First-principles data

Compound  System  Functional  Remark  Result
clean (0001) facet of Ru  reaction Hf(NMe2)4 → Hf(NMe2)3* + NMe2* (Hf(NMe2)4 = tetrakis(dimethylamido)hafnium) at a full inhibitor layer of phenol (bound by phenol → C6H5O* + ½ H2; 2.5 per nm²), 1.57 nm² cell  rev-vdW-DF2//r2SCAN+rVV10  not checked against measurements; the inhibitors move aside, over an unknown barrier  reaction energy with the products still adsorbed, referenced to the separated reactants -0.60 eV
Cl(0.5 ML, fourfold hollow)/Cu(100) in a c(2×2) structure  reaction Ru(tmm)(CO)3 → Ru(tmm)(CO)2* + CO* (and then CO leaves to the gas; Ru(tmm)(CO)3 = tricarbonyl(trimethylenemethane)ruthenium), 1.01 nm² cell  optB88-vdW//r2SCAN+rVV10  not checked against measurements  reaction energy from the separated reactants to the adsorbed products, with the surface annealed 0.44 eV; annealed-surface reaction energy, separated reactants to separated products 1.14 eV; desorption energy E_des of the gas-phase product 0.70 eV